First-principles data

| Formula | Symmetry | System | Functional | Remark | Result | observed |
|---|---|---|---|---|---|---|
| orthorhombic CaSnZr2O6 | Pmm2 | - | mBJ | - | theoretical bandgap 3.9 eV | - |
| monoclinic Fe3CoB4 | Pm | -2.4% axial strain in the [010] direction | DFT-PBEsol | - | net spin moment 0.4 μ_B/atom | - |
| Ag3Se2 | P-421m | - | PET-OMat-S (machine-learned potential) | - | softest optical mode frequency at q = 0 (negative if unstable) 36.19 cm^-1 | - |
| tetragonal SrAl2HfO6 | P4/mmm | - | DFT-r2SCAN | - | hole effective mass (harmonic mean over directions) 0.852 m₀ | - |
| tetragonal CsLu2CAs | P4mm | - | PET-OMat-S (machine-learned potential) | without LO-TO splitting | top zone-centre optical mode 362 cm^-1 | - |
| baddeleyite-type TiO2 | P2_1/c | under +3% shear between [001] and [010] | DFT-r2SCAN | - | mean NN distance 1.914 angstrom; minimum distance from Ti to its nearest neighbors 1.873 angstrom; first-shell Ti bond distance (max.) 2.253 angstrom | - |
| rutile-type CoF2 | - | - | LDA (VWN)+U | - | net spin moment 1.0 μ_B/atom | - |
| monoclinic MgGeN2 | P2_1/c | - | DFT-PBE | - | mass per unit volume 4.057 g/cm³; mean NN distance 1.929 angstrom; lattice parameter along the a axis 5.591 angstrom; lattice parameter b 6.560 angstrom; unit-cell edge length c 5.581 angstrom; lattice parameter β (conventional cell) 91.96 ° | MgGeN2 (Pna21): density = 4.41 g/cm³ (X-ray density, X-ray powder diffraction) |
| tetragonal perovskite BaTiO3 | - | - | DFT-PBE | doubtful: it includes the strain energy of another functional's geometry | relative energy E_rel (reference: Amm2 structure) 2.14 meV atom⁻¹ | - |
| trigonal Re2SSe2Te | P3m1 | - | PBE+D3(BJ) | - | bulk modulus B 51 GPa | - |
| monoclinic Ni3Sn2Bi2 | Cm | - | MACE-MPA-0 (machine-learned potential) | without LO-TO splitting | top zone-centre optical mode 192 cm^-1 | - |
| CdBr2 | - | sheet, on the lattice of CdCl2 | GLLB-SC | - | effective mass of electrons 0.43 m₀ | - |